Calculations on the reaction Ir(cod)(Cp)* → Ir(cod)* + (Cp)* on Ir(111) precovered with 5.6 CO per nm² (1.61 nm² cell, cod: 1,5-cyclooctadiene) with rev-vdW-DF2 (remark: this method missed its lab check on clean surfaces' barriers; the path may rise further; only an estimate, as no saddle converged) yield a forward barrier E_a,fwd, referenced to the adsorbed reactant of 0.54 eV.
Calculations on the pre-reactive complex for the protonolysis reaction MoOCl2F2 + HF → MoOClF3 + HCl in the gas phase (singlet) with ωB97M-V//ωB97X-D3(BJ) (remark: not checked against measurements) yield an enthalpy minus the summed enthalpies of the isolated reactants, all at 298 K of -30.3 kJ mol⁻¹.
With harmonic transition-state theory on RPBE//rev-vdW-DF2, we obtain for CH3CH2CH* → CH3CH2C* + H* on Al/Cu-terminated θ-CuAl2(101) a log10(k_1/s⁻¹), forward step, T = 200 °C of 1.0, a log10(k_1/s⁻¹), forward step, T = 300 °C of 3.1, a log10(k_1/s⁻¹), forward step, T = 400 °C of 4.6 and a log10 of the reverse rate constant in s⁻¹ at 300 °C, per site at unit coverages of 6.1.
Calculations on C_i near SiO2/4H-SiC on the polar (0001) and (0001̄) faces (model 3) (1.3 Å into the amorphous SiO2 from interface 1, the Si face, (0001), of 4H-SiC against SiO2, bonded to 1 O + 1 Si at charge +2, bonded to 1 O + 2 Si at charge -2) with HISS (remark: one site in one model; one charge is only metastable; includes a wider rearrangement of the stack; the same calculation in HSE06 missed its lab check) yield a position of the -1/-2 charge transition level relative to the valence-band maximum of 4H-SiC of 3.94 eV.
With B3LYP-D4/C-PCM, we obtain for the aqueous oxidation of the Si-Si bond of SiF3-Si(SiH3)(GeH3)2 (a cluster model of SiGe) by HO2⁻ (3 further explicit waters, etchant at 1 mol/L, multistep oxidation) (remark: this method missed its lab check) a Gibbs free energy increase at 25 °C between the two points that define the ωB97M-V barrier of 23.2 kJ mol⁻¹.
Calculations on SF6 on fluorinated rutile SnO2(110) (4.7 terminal F and 4.7 bridging F per nm²) (coverage 0.78 per nm², intact) with HSE06-D3//r2SCAN+rVV10 (remark: not checked against measurements; depends on the slab's thickness) yield an adsorption energy (negative if bound) of -0.25 eV.
With RPBE//rev-vdW-DF2, we obtain for the reaction SiH4* + Cl* → SiH3* + HCl* on Rh(211) precovered with 5.6 Cl per nm² (1.07 nm² cell) (remark: an adsorbed state may be short-lived; only an estimate, as no saddle converged) an E_TS − E(separately adsorbed products) of 2.05 eV.
Calculations on the breaking of the Si–N bond by two molecules of aqueous HF in a Si(OH)2F-NHSiH3 cluster representing silicon nitride (3 further explicit waters, etchant at 1 mol/L, its parts already together, associative path) with ωB97M-V/SMD//B3LYP-D4 (remark: this method missed its lab check; ωB97M-V's Si-N barriers are far below those from measured etch rates) yield an activation free energy at 25 °C (largest rise from the reactants or any earlier minimum) of 39.7 kJ mol⁻¹ and a log10 of the per-bond transition state theory rate in s⁻¹ at 25 °C with 1 M preformed etchant complex of 5.8.